amorphous InGaZnO4, O atom (bonded to 1 In, 1 Ga and 2 Zn; 3.27 Å from the defect) at interstitial H (charge -1; as a hydroxyl; nearest metals Zn at 2.2 Å, Zn at 2.4 Å, In at 2.8 Å, Ga at 2.9 Å and Zn at 3.1 Å); HSE06 on r²SCAN geometries (remark: such values missed their lab check; a learned potential made the glass; metals trap two of the electrons, and in HSE06 such forms are almost never as stable as charge +1; includes a lasting rearrangement of the glass); C_Q(¹⁷O) 1.47 MHz